Relaxed structures from a DFT study of Rh(cod)Cp adsorbed on Rh(211) precovered with 7.3 CO per nm²

They can include metastable forms and reference structures, such as a clean host or a free molecule. Learned potentials proposed many of the starting structures, and made any amorphous part.

A slab (C26H17O13Rh121), relaxed in rev-vdW-DF2 with the first 60 atoms held:
177
Lattice="13.4753 0 0 -2.6951 13.2031 0 0 0 30" pbc="T T F"
Rh 6.738 0 6
Rh -0.27 1.32 6
Rh 6.199 2.641 6
Rh -0.808 3.961 6
Rh 5.66 5.281 6
Rh -1.347 6.601 6
Rh 5.121 7.922 6
Rh -1.887 9.242 6
Rh 4.582 10.562 6
Rh -2.426 11.883 6
Rh 2.156 0.44 6.778
Rh 8.624 1.76 6.778
Rh 1.617 3.081 6.778
Rh 8.085 4.401 6.778
Rh 1.078 5.721 6.778
Rh 7.546 7.042 6.778
Rh 0.539 8.362 6.778
Rh 7.007 9.682 6.778
Rh 0 11.002 6.778
Rh 6.468 12.323 6.778
Rh 11.05 0.88 7.556
Rh 4.043 2.2 7.556
Rh 10.511 3.521 7.556
Rh 3.504 4.841 7.556
Rh 9.972 6.161 7.556
Rh 2.965 7.482 7.556
Rh 9.433 8.802 7.556
Rh 2.426 10.122 7.556
Rh 8.894 11.443 7.556
Rh 1.887 12.763 7.556
Rh 0 0 8.334
Rh 6.468 1.32 8.334
Rh -0.539 2.641 8.334
Rh 5.929 3.961 8.334
Rh -1.078 5.281 8.334
Rh 5.39 6.601 8.334
Rh -1.617 7.922 8.334
Rh 4.851 9.242 8.334
Rh -2.156 10.562 8.334
Rh 4.312 11.883 8.334
Rh 8.894 0.44 9.112
Rh 1.887 1.76 9.112
Rh 8.355 3.081 9.112
Rh 1.347 4.401 9.112
Rh 7.816 5.721 9.112
Rh 0.808 7.042 9.112
Rh 7.277 8.362 9.112
Rh 0.27 9.682 9.112
Rh 6.738 11.002 9.112
Rh -0.269 12.323 9.112
Rh 4.312 0.88 9.89
Rh 10.78 2.2 9.89
Rh 3.773 3.521 9.89
Rh 10.241 4.841 9.89
Rh 3.234 6.161 9.89
Rh 9.702 7.482 9.89
Rh 2.695 8.802 9.89
Rh 9.163 10.122 9.89
Rh 2.156 11.443 9.89
Rh 8.624 12.763 9.89
Rh 13.192 1.323 10.632
Rh 5.651 5.281 10.64
Rh 11.583 9.231 10.646
Rh 11.042 11.885 10.625
Rh 6.725 -0.001 10.654
Rh 6.185 2.64 10.659
Rh 12.653 3.969 10.667
Rh 12.117 6.588 10.651
Rh 5.115 7.922 10.653
Rh 4.576 10.553 10.651
Rh 2.145 0.441 11.402
Rh 8.603 1.755 11.424
Rh 1.599 3.083 11.409
Rh 8.073 4.399 11.421
Rh 1.044 5.726 11.443
Rh 7.532 7.037 11.428
Rh 0.52 8.346 11.43
Rh 6.984 9.671 11.423
Rh -0.024 10.983 11.414
Rh 6.433 12.313 11.418
Rh 11.045 0.866 12.181
Rh 4.039 2.2 12.207
Rh 10.52 3.496 12.191
Rh 3.503 4.852 12.187
Rh 9.983 6.185 12.182
Rh 2.945 7.485 12.215
Rh 9.446 8.801 12.19
Rh 2.428 10.111 12.201
Rh 8.89 11.427 12.186
Rh 1.886 12.761 12.201
Rh 5.885 3.979 12.939
Rh 5.384 6.593 12.943
Rh 4.255 11.866 12.948
Rh -1.614 7.949 13.041
Rh 11.313 10.576 13.025
Rh 10.779 13.184 12.979
Rh 6.422 1.301 13.078
Rh -0.508 2.618 13.085
Rh 4.831 9.224 13.102
Rh -1.071 5.258 13.209
Rh 1.886 1.711 13.684
Rh 0.228 9.675 13.73
Rh -0.302 12.325 13.671
Rh 8.838 0.403 13.835
Rh 8.256 3.075 13.825
Rh 1.386 4.39 13.755
Rh 0.716 7.057 13.825
Rh 7.301 8.34 13.829
Rh 6.702 11.002 13.825
Rh 7.714 5.703 13.943
Rh 10.134 4.82 14.382
Rh 8.607 12.744 14.408
Rh 9.773 7.46 14.532
Rh 9.213 10.214 14.52
Rh 4.246 0.874 14.601
Rh 10.764 2.173 14.599
Rh 3.816 3.531 14.613
Rh 3.331 6.202 14.553
Rh 2.636 8.811 14.597
Rh 2.131 11.432 14.573
C 7.406 1.454 14.909
C 5.89 9.438 14.924
C 12.707 2.157 15.013
C 7.988 4.296 15.415
C -0.816 5.312 15.44
C 7.58 7.114 15.423
Rh 11.526 9.308 15.429
C 6.44 12.299 15.377
C 2.09 4.086 15.592
H -0.576 11.624 15.591
H -2.536 12.829 15.629
H -0.208 4.444 15.675
C 4.582 5.144 15.721
C -0.239 6.646 15.698
O 7.041 1.366 16.034
O -0.092 2.034 15.982
C 11.293 5.283 15.979
C 4.26 2.255 16.116
C 3 7.461 16.073
O 5.554 9.341 16.057
C 2.761 10.228 16.055
C 1.643 12.709 16.068
H 0.696 6.647 16.274
C 10.915 6.659 16.295
C -1.327 7.474 16.315
C -1.348 11.245 16.296
C 10.254 2.03 16.387
O 6.263 12.252 16.541
O 7.884 4.219 16.583
O 7.445 7.146 16.595
C 9.197 10.585 16.631
C -2.375 12.298 16.584
O 1.762 4.143 16.721
H 11.015 4.486 16.685
O 5.224 5.259 16.685
H 8.103 10.476 16.743
H 9.289 8.518 16.913
H 9.012 12.723 16.914
C 9.933 9.391 17.033
H 0.169 9.923 17.011
H 10.155 6.795 17.069
C -0.867 10.248 17.148
C 9.723 11.903 17.136
O 2.908 7.387 17.239
O 3.024 10.288 17.191
O 1.39 12.644 17.211
H -1.901 13.046 17.25
O 4.374 2.304 17.274
H -1.041 7.843 17.307
O 10.005 1.949 17.508
H 9.743 11.853 18.243
C 10.629 9.309 18.394
C -1.494 10.027 18.504
H 10.769 8.243 18.629
H -1.607 11.013 18.985
H -0.811 9.454 19.147
H 9.918 9.683 19.153

A slab (C26H17O13Rh121), relaxed in rev-vdW-DF2 with the first 60 atoms held:
177
Lattice="13.4753 0 0 -2.6951 13.2031 0 0 0 30" pbc="T T F"
Rh 6.738 0 6
Rh -0.27 1.32 6
Rh 6.199 2.641 6
Rh -0.808 3.961 6
Rh 5.66 5.281 6
Rh -1.347 6.601 6
Rh 5.121 7.922 6
Rh -1.887 9.242 6
Rh 4.582 10.562 6
Rh -2.426 11.883 6
Rh 2.156 0.44 6.778
Rh 8.624 1.76 6.778
Rh 1.617 3.081 6.778
Rh 8.085 4.401 6.778
Rh 1.078 5.721 6.778
Rh 7.546 7.042 6.778
Rh 0.539 8.362 6.778
Rh 7.007 9.682 6.778
Rh 0 11.002 6.778
Rh 6.468 12.323 6.778
Rh 11.05 0.88 7.556
Rh 4.043 2.2 7.556
Rh 10.511 3.521 7.556
Rh 3.504 4.841 7.556
Rh 9.972 6.161 7.556
Rh 2.965 7.482 7.556
Rh 9.433 8.802 7.556
Rh 2.426 10.122 7.556
Rh 8.894 11.443 7.556
Rh 1.887 12.763 7.556
Rh 0 0 8.334
Rh 6.468 1.32 8.334
Rh -0.539 2.641 8.334
Rh 5.929 3.961 8.334
Rh -1.078 5.281 8.334
Rh 5.39 6.601 8.334
Rh -1.617 7.922 8.334
Rh 4.851 9.242 8.334
Rh -2.156 10.562 8.334
Rh 4.312 11.883 8.334
Rh 8.894 0.44 9.112
Rh 1.887 1.76 9.112
Rh 8.355 3.081 9.112
Rh 1.347 4.401 9.112
Rh 7.816 5.721 9.112
Rh 0.808 7.042 9.112
Rh 7.277 8.362 9.112
Rh 0.27 9.682 9.112
Rh 6.738 11.002 9.112
Rh -0.269 12.323 9.112
Rh 4.312 0.88 9.89
Rh 10.78 2.2 9.89
Rh 3.773 3.521 9.89
Rh 10.241 4.841 9.89
Rh 3.234 6.161 9.89
Rh 9.702 7.482 9.89
Rh 2.695 8.802 9.89
Rh 9.163 10.122 9.89
Rh 2.156 11.443 9.89
Rh 8.624 12.763 9.89
Rh 13.186 1.312 10.642
Rh 6.184 2.649 10.643
Rh 12.659 3.962 10.64
Rh 5.649 5.284 10.649
Rh 5.112 7.92 10.645
Rh 11.041 11.874 10.642
Rh 4.02 13.197 10.638
Rh 12.111 6.603 10.658
Rh 11.572 9.239 10.652
Rh 4.562 10.555 10.653
Rh 2.147 0.433 11.417
Rh 8.614 1.767 11.386
Rh 1.597 3.063 11.407
Rh 8.069 4.411 11.413
Rh 1.049 5.72 11.411
Rh 7.519 7.039 11.426
Rh 0.51 8.363 11.43
Rh 7.002 9.677 11.415
Rh -0.007 10.992 11.409
Rh 6.453 12.311 11.398
Rh 11.066 0.874 12.174
Rh 4.045 2.192 12.198
Rh 10.519 3.549 12.181
Rh 3.508 4.851 12.189
Rh 9.964 6.163 12.226
Rh 2.962 7.475 12.18
Rh 9.423 8.799 12.221
Rh 2.423 10.14 12.23
Rh 8.906 11.434 12.196
Rh 1.877 12.748 12.246
Rh 6.49 1.306 12.933
Rh 12.931 2.603 12.964
Rh 5.342 6.596 12.962
Rh 4.806 9.256 13.042
Rh -2.144 10.586 13.008
Rh 4.288 11.899 12.979
Rh 10.777 13.191 12.984
Rh 5.888 3.941 13.078
Rh 12.382 5.256 13.101
Rh -1.595 7.947 13.115
Rh 8.854 0.449 13.698
Rh 1.884 1.73 13.745
Rh 8.323 3.093 13.713
Rh 1.351 4.336 13.745
Rh 6.693 11.008 13.741
Rh -0.322 12.339 13.732
Rh 0.824 7.015 13.751
Rh 0.275 9.719 13.766
Rh 7.734 5.731 13.866
Rh 7.187 8.334 13.859
Rh 4.374 0.971 14.514
Rh 10.748 2.235 14.471
Rh 3.693 3.532 14.483
Rh 2.674 8.743 14.512
Rh 8.557 12.766 14.543
Rh 10.23 4.808 14.617
Rh 3.272 6.166 14.621
Rh 9.155 10.123 14.586
Rh 9.714 7.489 14.668
C 0.012 5.403 14.845
C 5.747 9.539 14.848
Rh 2.072 11.531 14.779
C 6.926 4.087 14.874
C 11.681 7.902 15.074
C 6.977 6.957 15.304
H 7.031 1.416 15.45
C 9.879 0.761 15.579
C 1.335 9.811 15.638
H 12.924 0.303 15.803
C 6.205 0.774 15.755
H 4.611 12.001 15.793
H 1.119 2.031 15.869
C 8.133 11.308 15.859
C 3.664 12.523 15.939
C 10.928 3.481 16.015
O 6.654 3.896 16.019
C 3.598 4.794 16.036
O -0.177 5.338 16.019
O 5.37 9.605 15.975
C 9.77 6.013 16.136
C 3.189 7.551 16.083
O -1.233 8.003 16.099
C 9.456 8.954 16.147
Rh 0.089 13.042 16.32
O 6.592 6.873 16.407
O 9.342 0.717 16.638
C 5.153 1.232 16.602
H -1.451 10.833 16.628
C 1.136 1.248 16.657
O 0.89 9.558 16.713
C 13.313 0.52 16.831
H 5.05 2.265 16.931
O 7.621 11.215 16.915
C 2.675 12.108 16.881
O 11.239 3.443 17.142
O 3.654 4.629 17.199
O 3.313 7.667 17.238
C 4.63 0.091 17.345
H 12.567 1.194 17.293
O 9.56 5.978 17.282
O 9.52 8.96 17.313
C -1.418 11.708 17.286
H 9.924 11.739 17.345
H 2.8 2.255 17.513
H 2.738 11.187 17.459
C 10.754 12.406 17.593
C 2.113 1.417 17.662
H 0.42 11.055 18.15
C -0.331 11.846 18.152
H 4.41 0.203 18.406
H 10.677 12.581 18.676
C 1.924 0.982 19.108
H 0.875 1.166 19.389
C -0.384 12.713 19.389
H 2.526 1.644 19.747
H 0.592 12.673 19.894
H -1.094 12.259 20.105

A slab (C26H17O13Rh121), relaxed in rev-vdW-DF2 with the first 60 atoms held:
177
Lattice="13.4753 0 0 -2.6951 13.2031 0 0 0 30" pbc="T T F"
Rh 6.738 0 6
Rh -0.27 1.32 6
Rh 6.199 2.641 6
Rh -0.808 3.961 6
Rh 5.66 5.281 6
Rh -1.347 6.601 6
Rh 5.121 7.922 6
Rh -1.887 9.242 6
Rh 4.582 10.562 6
Rh -2.426 11.883 6
Rh 2.156 0.44 6.778
Rh 8.624 1.76 6.778
Rh 1.617 3.081 6.778
Rh 8.085 4.401 6.778
Rh 1.078 5.721 6.778
Rh 7.546 7.042 6.778
Rh 0.539 8.362 6.778
Rh 7.007 9.682 6.778
Rh 0 11.002 6.778
Rh 6.468 12.323 6.778
Rh 11.05 0.88 7.556
Rh 4.043 2.2 7.556
Rh 10.511 3.521 7.556
Rh 3.504 4.841 7.556
Rh 9.972 6.161 7.556
Rh 2.965 7.482 7.556
Rh 9.433 8.802 7.556
Rh 2.426 10.122 7.556
Rh 8.894 11.443 7.556
Rh 1.887 12.763 7.556
Rh 0 0 8.334
Rh 6.468 1.32 8.334
Rh -0.539 2.641 8.334
Rh 5.929 3.961 8.334
Rh -1.078 5.281 8.334
Rh 5.39 6.601 8.334
Rh -1.617 7.922 8.334
Rh 4.851 9.242 8.334
Rh -2.156 10.562 8.334
Rh 4.312 11.883 8.334
Rh 8.894 0.44 9.112
Rh 1.887 1.76 9.112
Rh 8.355 3.081 9.112
Rh 1.347 4.401 9.112
Rh 7.816 5.721 9.112
Rh 0.808 7.042 9.112
Rh 7.277 8.362 9.112
Rh 0.27 9.682 9.112
Rh 6.738 11.002 9.112
Rh -0.269 12.323 9.112
Rh 4.312 0.88 9.89
Rh 10.78 2.2 9.89
Rh 3.773 3.521 9.89
Rh 10.241 4.841 9.89
Rh 3.234 6.161 9.89
Rh 9.702 7.482 9.89
Rh 2.695 8.802 9.89
Rh 9.163 10.122 9.89
Rh 2.156 11.443 9.89
Rh 8.624 12.763 9.89
Rh 13.199 1.323 10.628
Rh 12.12 6.592 10.645
Rh 5.116 7.921 10.633
Rh 11.568 9.235 10.646
Rh 4.577 10.556 10.649
Rh 11.042 11.886 10.624
Rh 6.189 2.638 10.661
Rh 12.649 3.965 10.658
Rh 5.649 5.279 10.652
Rh 4.036 13.201 10.657
Rh 2.151 0.437 11.4
Rh 8.606 1.754 11.438
Rh 1.585 3.082 11.412
Rh 8.07 4.392 11.43
Rh 1.05 5.724 11.416
Rh 7.525 7.039 11.424
Rh 0.519 8.36 11.406
Rh 6.982 9.67 11.423
Rh -0.026 10.983 11.404
Rh 6.44 12.316 11.433
Rh 11.044 0.858 12.169
Rh 4.042 2.204 12.207
Rh 10.507 3.524 12.173
Rh 3.493 4.836 12.197
Rh 9.981 6.181 12.188
Rh 2.945 7.481 12.186
Rh 9.433 8.796 12.207
Rh 2.425 10.116 12.202
Rh 8.88 11.418 12.187
Rh 1.89 12.755 12.198
Rh 5.357 6.625 12.947
Rh -1.604 7.955 13.019
Rh 4.829 9.201 12.964
Rh 11.304 10.58 13.026
Rh -2.684 13.19 12.965
Rh 6.416 1.312 13.051
Rh -0.534 2.611 13.112
Rh 5.861 3.982 13.062
Rh 4.256 11.84 13.061
Rh -1.053 5.294 13.157
Rh 1.859 1.728 13.692
Rh 1.342 4.394 13.679
Rh 0.225 9.677 13.717
Rh -0.31 12.308 13.661
Rh 7.75 5.75 13.829
Rh 0.755 7.084 13.764
Rh 6.701 10.939 13.848
Rh 8.818 0.39 13.912
Rh 8.26 3.082 13.896
Rh 7.286 8.348 13.896
Rh 10.22 4.823 14.448
Rh 10.719 2.175 14.521
Rh 3.237 6.173 14.517
Rh 9.229 10.244 14.547
Rh 8.636 12.754 14.454
Rh 4.213 0.822 14.57
Rh 3.654 3.498 14.61
Rh 9.779 7.444 14.552
Rh 2.717 8.791 14.551
Rh 2.085 11.412 14.596
C 7.276 1.543 14.9
C 6.596 4.458 14.891
C 5.216 11.938 14.898
C 12.658 2.248 15.056
C 6.604 9.558 15.324
C -0.522 5.379 15.396
Rh 11.559 9.302 15.422
C 7.886 6.969 15.459
H 0.205 4.58 15.624
C 10.072 0.546 15.692
C 9.384 3.412 15.67
C -0.102 6.757 15.682
H -0.367 11.54 15.668
H -2.359 12.819 15.663
C 3.262 2.017 15.919
C 11.592 5.187 15.946
C 3.703 7.567 15.878
O 6.887 1.473 16.015
O 6.221 4.346 16.006
C 3.074 4.821 16.017
O 4.824 11.86 16.013
O -0.239 2.21 16.087
C 2.493 10.068 16.072
C 1.926 12.783 16.106
C 11.046 6.516 16.242
H 0.835 6.884 16.244
C -1.287 7.468 16.27
C -1.181 11.211 16.347
O 6.313 9.513 16.459
O 7.647 6.907 16.616
C -2.163 12.302 16.624
H 11.46 4.381 16.677
C 9.333 10.673 16.687
O 9.807 0.425 16.838
O 9.116 3.402 16.821
H 8.241 10.668 16.83
O 4.234 7.634 16.915
H 9.262 8.572 16.887
O 2.742 1.867 16.961
H 10.284 6.575 17.026
C 9.963 9.4 17.03
H 0.194 9.747 17.04
O 2.698 4.852 17.128
O 2.507 10.024 17.243
C -0.81 10.149 17.174
C 9.969 11.924 17.243
H 9.292 12.783 17.151
H -1.067 7.796 17.294
O 1.963 12.817 17.271
H -1.652 13.059 17.252
H 10.077 11.772 18.335
C 10.654 9.223 18.384
C -1.454 9.905 18.521
H 10.762 8.144 18.566
H -1.54 10.873 19.039
H -0.786 9.291 19.142
H 9.951 9.579 19.159

A slab (C26H17O13Rh121), relaxed in rev-vdW-DF2 with the first 60 atoms held:
177
Lattice="13.4753 0 0 -2.6951 13.2031 0 0 0 30" pbc="T T F"
Rh 6.738 0 6
Rh -0.27 1.32 6
Rh 6.199 2.641 6
Rh -0.808 3.961 6
Rh 5.66 5.281 6
Rh -1.347 6.601 6
Rh 5.121 7.922 6
Rh -1.887 9.242 6
Rh 4.582 10.562 6
Rh -2.426 11.883 6
Rh 2.156 0.44 6.778
Rh 8.624 1.76 6.778
Rh 1.617 3.081 6.778
Rh 8.085 4.401 6.778
Rh 1.078 5.721 6.778
Rh 7.546 7.042 6.778
Rh 0.539 8.362 6.778
Rh 7.007 9.682 6.778
Rh 0 11.002 6.778
Rh 6.468 12.323 6.778
Rh 11.05 0.88 7.556
Rh 4.043 2.2 7.556
Rh 10.511 3.521 7.556
Rh 3.504 4.841 7.556
Rh 9.972 6.161 7.556
Rh 2.965 7.482 7.556
Rh 9.433 8.802 7.556
Rh 2.426 10.122 7.556
Rh 8.894 11.443 7.556
Rh 1.887 12.763 7.556
Rh 0 0 8.334
Rh 6.468 1.32 8.334
Rh -0.539 2.641 8.334
Rh 5.929 3.961 8.334
Rh -1.078 5.281 8.334
Rh 5.39 6.601 8.334
Rh -1.617 7.922 8.334
Rh 4.851 9.242 8.334
Rh -2.156 10.562 8.334
Rh 4.312 11.883 8.334
Rh 8.894 0.44 9.112
Rh 1.887 1.76 9.112
Rh 8.355 3.081 9.112
Rh 1.347 4.401 9.112
Rh 7.816 5.721 9.112
Rh 0.808 7.042 9.112
Rh 7.277 8.362 9.112
Rh 0.27 9.682 9.112
Rh 6.738 11.002 9.112
Rh -0.269 12.323 9.112
Rh 4.312 0.88 9.89
Rh 10.78 2.2 9.89
Rh 3.773 3.521 9.89
Rh 10.241 4.841 9.89
Rh 3.234 6.161 9.89
Rh 9.702 7.482 9.89
Rh 2.695 8.802 9.89
Rh 9.163 10.122 9.89
Rh 2.156 11.443 9.89
Rh 8.624 12.763 9.89
Rh 13.204 1.319 10.625
Rh 12.661 3.966 10.65
Rh 12.12 6.587 10.647
Rh 5.116 7.924 10.647
Rh 11.576 9.238 10.64
Rh 11.042 11.889 10.645
Rh 6.725 -0.001 10.656
Rh 6.198 2.643 10.658
Rh 5.647 5.28 10.653
Rh 4.574 10.556 10.652
Rh 2.146 0.444 11.426
Rh 8.601 1.769 11.434
Rh 1.609 3.077 11.414
Rh 8.065 4.392 11.43
Rh 1.053 5.724 11.423
Rh 7.52 7.038 11.417
Rh 0.518 8.361 11.411
Rh 6.983 9.678 11.42
Rh -0.029 10.993 11.423
Rh 6.439 12.311 11.416
Rh 11.045 0.872 12.164
Rh 4.034 2.196 12.205
Rh 10.513 3.544 12.181
Rh 3.501 4.833 12.203
Rh 9.972 6.166 12.192
Rh 2.956 7.493 12.201
Rh 9.431 8.801 12.187
Rh 2.428 10.114 12.206
Rh 8.899 11.428 12.206
Rh 1.881 12.765 12.205
Rh 12.922 2.627 12.949
Rh 5.348 6.609 12.94
Rh -1.611 7.935 13.017
Rh 11.304 10.56 13.047
Rh 4.266 11.867 12.953
Rh 10.766 13.185 12.984
Rh 6.428 1.29 13.092
Rh 5.88 3.971 13.066
Rh 4.837 9.239 13.107
Rh -1.058 5.258 13.159
Rh 1.337 4.383 13.687
Rh 0.221 9.67 13.729
Rh -0.32 12.308 13.687
Rh 8.846 0.389 13.824
Rh 7.758 5.746 13.83
Rh 0.751 7.075 13.754
Rh 7.286 8.353 13.839
Rh 6.734 11.011 13.819
Rh 1.771 1.725 13.86
Rh 8.289 3.08 13.897
Rh 10.78 2.2 14.453
Rh 10.252 4.859 14.522
Rh 3.233 6.183 14.535
Rh 9.728 7.479 14.478
Rh 9.228 10.16 14.547
Rh 8.614 12.819 14.519
Rh 4.24 0.871 14.577
Rh 3.725 3.493 14.562
Rh 2.665 8.801 14.593
Rh 2.108 11.422 14.571
C 7.377 1.277 14.916
C 6.801 4.284 14.912
C 5.923 9.466 14.94
C -0.404 5.185 15.333
C 7.551 7.024 15.385
Rh 11.543 9.125 15.411
C 6.597 12.291 15.411
C 1.27 1.801 15.624
H 0.381 4.426 15.553
C -0.079 6.592 15.632
C 9.489 3.268 15.661
H -0.764 11.533 15.722
C 11.444 1.157 15.945
H 10.64 12.548 15.923
O 7.039 1.218 16.046
O 6.424 4.214 16.031
C 3.035 4.769 15.962
C 11.77 4.879 15.961
C 3.36 7.499 16.033
C 1.541 12.693 16.041
C 4.259 2.256 16.081
O 5.593 9.409 16.077
C 2.687 10.209 16.065
H 0.831 6.767 16.223
C -1.306 7.212 16.223
C 11.149 6.133 16.307
C -1.456 11.053 16.44
O 7.34 6.99 16.545
H 11.67 3.989 16.588
O 6.359 12.251 16.564
O 1.016 1.914 16.745
H 8.087 9.909 16.741
C 9.174 10.107 16.7
O 9.206 3.26 16.811
H 9.44 8.014 16.798
C 10.898 11.967 16.832
O 2.587 4.704 17.047
C 9.996 8.937 17.002
H 0.154 9.777 17.012
O 11.701 1.215 17.089
H 10.362 6.162 17.062
O 4.415 2.301 17.233
O 3.618 7.515 17.172
H -1.092 7.607 17.222
C -0.899 10.016 17.19
O 2.879 10.262 17.216
O 1.229 12.636 17.169
C 9.601 11.371 17.395
H 8.809 12.125 17.351
H -2.167 12.709 17.544
C 10.675 8.821 18.372
C -1.483 9.604 18.525
H 9.723 11.147 18.471
H 10.859 7.756 18.572
H -0.749 9.003 19.08
H 9.939 9.131 19.135
H -1.634 10.518 19.123

A slab (C26H17O13Rh121), relaxed in rev-vdW-DF2 with the first 60 atoms held:
177
Lattice="13.4753 0 0 -2.6951 13.2031 0 0 0 30" pbc="T T F"
Rh 6.738 0 6
Rh -0.27 1.32 6
Rh 6.199 2.641 6
Rh -0.808 3.961 6
Rh 5.66 5.281 6
Rh -1.347 6.601 6
Rh 5.121 7.922 6
Rh -1.887 9.242 6
Rh 4.582 10.562 6
Rh -2.426 11.883 6
Rh 2.156 0.44 6.778
Rh 8.624 1.76 6.778
Rh 1.617 3.081 6.778
Rh 8.085 4.401 6.778
Rh 1.078 5.721 6.778
Rh 7.546 7.042 6.778
Rh 0.539 8.362 6.778
Rh 7.007 9.682 6.778
Rh 0 11.002 6.778
Rh 6.468 12.323 6.778
Rh 11.05 0.88 7.556
Rh 4.043 2.2 7.556
Rh 10.511 3.521 7.556
Rh 3.504 4.841 7.556
Rh 9.972 6.161 7.556
Rh 2.965 7.482 7.556
Rh 9.433 8.802 7.556
Rh 2.426 10.122 7.556
Rh 8.894 11.443 7.556
Rh 1.887 12.763 7.556
Rh 0 0 8.334
Rh 6.468 1.32 8.334
Rh -0.539 2.641 8.334
Rh 5.929 3.961 8.334
Rh -1.078 5.281 8.334
Rh 5.39 6.601 8.334
Rh -1.617 7.922 8.334
Rh 4.851 9.242 8.334
Rh -2.156 10.562 8.334
Rh 4.312 11.883 8.334
Rh 8.894 0.44 9.112
Rh 1.887 1.76 9.112
Rh 8.355 3.081 9.112
Rh 1.347 4.401 9.112
Rh 7.816 5.721 9.112
Rh 0.808 7.042 9.112
Rh 7.277 8.362 9.112
Rh 0.27 9.682 9.112
Rh 6.738 11.002 9.112
Rh -0.269 12.323 9.112
Rh 4.312 0.88 9.89
Rh 10.78 2.2 9.89
Rh 3.773 3.521 9.89
Rh 10.241 4.841 9.89
Rh 3.234 6.161 9.89
Rh 9.702 7.482 9.89
Rh 2.695 8.802 9.89
Rh 9.163 10.122 9.89
Rh 2.156 11.443 9.89
Rh 8.624 12.763 9.89
Rh 6.721 -0.001 10.645
Rh 6.184 2.637 10.649
Rh 12.652 3.958 10.645
Rh 5.641 5.278 10.638
Rh 5.106 7.917 10.638
Rh 4.566 10.561 10.632
Rh 13.193 1.316 10.655
Rh 12.11 6.598 10.659
Rh 11.572 9.234 10.656
Rh 11.03 11.88 10.658
Rh 2.135 0.434 11.419
Rh 8.602 1.758 11.422
Rh 1.591 3.074 11.41
Rh 8.064 4.393 11.412
Rh 1.06 5.715 11.405
Rh 7.53 7.033 11.413
Rh 0.522 8.357 11.418
Rh 6.984 9.683 11.408
Rh -0.034 10.993 11.403
Rh 6.447 12.323 11.406
Rh 11.052 0.888 12.203
Rh 4.04 2.189 12.208
Rh 10.513 3.518 12.195
Rh 3.507 4.839 12.184
Rh 9.985 6.165 12.2
Rh 2.966 7.487 12.205
Rh 9.431 8.802 12.191
Rh 2.421 10.123 12.175
Rh 8.898 11.45 12.203
Rh 1.887 12.771 12.201
Rh 12.929 2.663 13.002
Rh 5.919 3.978 12.975
Rh 12.399 5.255 12.994
Rh 5.395 6.608 12.989
Rh 4.857 9.24 12.991
Rh 11.301 10.554 12.975
Rh 4.307 11.866 12.967
Rh 6.426 1.308 13.099
Rh 11.829 7.904 13.111
Rh 10.73 13.193 13.089
Rh 1.348 4.405 13.705
Rh 7.215 8.366 13.676
Rh 6.674 10.998 13.702
Rh 8.861 0.41 13.759
Rh 1.84 1.777 13.766
Rh 8.314 3.079 13.759
Rh 7.757 5.705 13.751
Rh 0.803 7.001 13.763
Rh 0.258 9.69 13.764
Rh -0.297 12.281 13.754
Rh 10.197 4.81 14.528
Rh 9.594 7.509 14.536
Rh 2.171 11.432 14.524
Rh 4.262 0.877 14.597
Rh 10.814 2.204 14.598
Rh 3.798 3.533 14.553
Rh 3.281 6.166 14.562
Rh 2.777 8.83 14.553
Rh 9.093 10.093 14.56
Rh 8.528 12.763 14.565
C 1.015 0.189 14.841
C 7.48 1.527 14.858
C -0.548 8.107 14.86
C 8.879 5.942 15.655
C 3.386 10.368 15.743
C 4.455 5.019 15.762
C 8.21 11.287 15.927
O 0.786 0.105 16.008
O 7.244 1.47 16.022
C 3.281 7.564 16.025
O -0.779 8.039 16.03
C 9.679 8.855 16.044
C 1.603 12.643 16.034
C 11.29 0.906 16.072
C 4.126 2.231 16.072
C 10.52 3.581 16.063
H 1.387 3.25 16.281
H -0.354 3.105 16.506
H -0.085 5.489 16.594
O 4.101 10.56 16.648
O 5.175 5.151 16.674
O 8.349 5.833 16.71
C 0.566 3.417 17.022
O 7.723 11.185 16.988
O 11.494 0.899 17.225
O 4.155 2.287 17.243
O 10.484 3.612 17.238
O 3.461 7.613 17.184
O 9.915 8.894 17.189
O 1.35 12.514 17.17
C 0.468 4.887 17.329
H 10.711 6.499 17.68
H 0.397 1.522 18.039
H 1.321 6.667 18.135
C 1.298 5.579 18.231
C 0.789 2.523 18.261
H 2.905 4.149 18.346
H 1.862 2.4 18.465
C 11.099 6.419 18.69
H -0.832 8.039 18.732
C 2.477 4.954 18.958
H 3.268 5.711 19.056
Rh -0.604 5.137 19.21
C -1.343 7.23 19.25
C 0.085 3.064 19.486
H 9.915 4.718 19.544
C 10.674 5.483 19.681
H 12.645 2.537 19.78
C 0.692 3.891 20.445
C 2.103 4.428 20.358
C -1.112 6.794 20.594
H 2.822 3.65 20.68
C 11.479 5.686 20.843
H 2.194 5.248 21.087
H -0.399 7.221 21.295
H 0.256 3.896 21.45
H 11.404 5.129 21.773
